DFT (PBEsol) run on Rh3Mg2In intermetallic (space group P4/mmm) finished: electronic DOS in a window of about ±0.4 eV centered on the Fermi energy = 0.527 states/eV per atom
HISS run on Nb3Ti2Mo2 (space group R-3m) finished: volume per atom = 16.7 Å3/atom
DFT (PBEsol) run on Cu2AlInBr8 (space group C2), 2 + 2 superlattice finished: CBM effective mass = 0.50 m₀
DFT (PBEsol) run on Lu6InPbC2 (space group P4/mmm), 2 + 2 superlattice finished: calculated band-gap energy = 0.00 eV
r²SCAN+rVV10 run on lead bismuth sulfide (Pb2Bi2S5), ultrathin sheet, bilayer, 180° twist, S above subsurface S finished: ionization energy = 6.29 eV
r2SCAN meta-GGA run on Hf2InN (space group R-3m) finished: volume per atom = 16.7 Å3/atom
r2SCAN meta-GGA run on La2Y2GePTe2 (space group Cmm2), 2/2 superlattice finished: volume per atom = 29.3 Å3/atom
PET-MAD-S 1.6 (machine-learned potential) run on mercury phosphide (HgP2) (space group P63/mmc) finished: E_f = 0.04 eV atom⁻¹